1. NbW2MoB4 (Amm2): r2SCAN meta-GGA N(EF) with SOC 0.34 per eV per atom
2. Sn1 Zr3 (Cmcm, No. 63): r2SCAN meta-GGA N(EF) with SOC 0.69 per eV per atom
3. Ni2 Sc5 Te1 (I4/mcm, No. 140): r2SCAN meta-GGA N(EF) with SOC 0.58 per eV per atom
4. Ge2 Nd1 Pt1 (Immm, No. 71): r2SCAN meta-GGA N(EF) with SOC 0.29 per eV per atom
5. Co9 Mo1 Ta2 (P4/mmm, No. 123): r2SCAN meta-GGA N(EF) with SOC 0.48 per eV per atom
6. La3CoPt (P21/c): r2SCAN meta-GGA N(EF) with SOC 0.74 per eV per atom, cohesive energy with SOC 4.74 eV/atom
7. Hf6PdSe2 (P-62m): r2SCAN meta-GGA N(EF) with SOC 0.48 per eV per atom
8. Ca2 In1 Rh2 Sn3 (Cm, No. 8): r2SCAN meta-GGA N(EF) with SOC 0.39 per eV per atom
9. Co1 La8 Pd1 Pt2 (P2/m, No. 10): r2SCAN meta-GGA N(EF) with SOC 0.69 per eV per atom
10. Ag2 Au1 Ba6 O1 (P21/c, No. 14): r2SCAN meta-GGA N(EF) with SOC 0.63 per eV per atom
11. CrRh9Ir2 (P4/mmm): r2SCAN meta-GGA N(EF) with SOC 1.04 per eV per atom, cohesive energy with SOC 5.35 eV/atom
12. Ga3 Pt12 V1 (P4/mmm, No. 123): r2SCAN meta-GGA N(EF) with SOC 0.60 per eV per atom
13. Ge1 La8 S3 Te4 (R-3m, No. 166): r²SCAN+rVV10 N(EF) with SOC 0.47 per eV per atom
14. Cd2 Cl9 Cs3 Pu1 (P-3m1, No. 164): r²SCAN+rVV10 N(EF) with SOC 0.30 per eV per atom
15. Hf2PdGe2 (C2/m): r2SCAN meta-GGA N(EF) with SOC 0.44 per eV per atom
16. Au3 Ba1 Mg9 (C2/m, No. 12): r2SCAN meta-GGA N(EF) with SOC 0.45 per eV per atom
17. Al3 Pt1 Y2 (R-3m, No. 166): r2SCAN meta-GGA N(EF) with SOC 0.52 per eV per atom, cohesive energy with SOC 4.87 eV/atom
18. Au3 Ba1 In4 (P4/mmm, No. 123): r2SCAN meta-GGA N(EF) with SOC 0.39 per eV per atom
19. Hf3Pd4In (P4/mmm): r2SCAN meta-GGA N(EF) with SOC 0.69 per eV per atom
20. Ta6SnSb (Pm-3): r2SCAN meta-GGA N(EF) with SOC 0.80 per eV per atom
21. Al12 Mg16 Pt1 (Cm, No. 8): r2SCAN meta-GGA N(EF) with SOC 0.34 per eV per atom, cohesive energy with SOC 2.70 eV/atom
22. Ca2 Ge2 Pt1 Si1 (Fmmm, No. 69): r2SCAN meta-GGA N(EF) with SOC 0.33 per eV per atom
23. Ga1 Sc4 Te1 (Pnma, No. 62): r2SCAN meta-GGA N(EF) with SOC 0.62 per eV per atom
24. Ga1 Pt1 Sr1 Zn1 (R3m, No. 160): r2SCAN meta-GGA N(EF) with SOC 0.40 per eV per atom
25. Ta3W (Cmmm): r2SCAN meta-GGA N(EF) with SOC 1.00 per eV per atom, cohesive energy with SOC 7.56 eV/atom
26. Nb4ZnC2Sb (P-6m2): r2SCAN meta-GGA N(EF) with SOC 0.41 per eV per atom
27. Ge6 Ir7 Tb4 (Im-3m, No. 229): r2SCAN meta-GGA N(EF) with SOC 0.34 per eV per atom
28. B3 Si3 W10 (Fmm2, No. 42): r2SCAN meta-GGA N(EF) with SOC 0.52 per eV per atom, cohesive energy with SOC 6.95 eV/atom
29. Ni3 S2 Sb2 (C2/m, No. 12): r2SCAN meta-GGA N(EF) with SOC 0.29 per eV per atom
30. Ba2 Cu1 Pd3 Sb4 (P-4m2, No. 115): r2SCAN meta-GGA N(EF) with SOC 0.48 per eV per atom
31. Ag5 Ba2 Sn3 (Ibam, No. 72): r2SCAN meta-GGA N(EF) with SOC 0.43 per eV per atom
32. Au1 Ir2 Y3 Zn3 (P-62m, No. 189): r2SCAN meta-GGA N(EF) with SOC 0.52 per eV per atom